Crystal	Symmetry	Functional	Result
Rb13K4CuC18O18N18	P1	HSE06 hybrid DFT	calculated band gap with spin-orbit coupling 5.32 eV
triclinic TlCuMg₁₇Cd₅S₂₄	P1	r2SCANh	calculated band gap with spin-orbit coupling 1.64 eV; energy above competing phases 36 meV/atom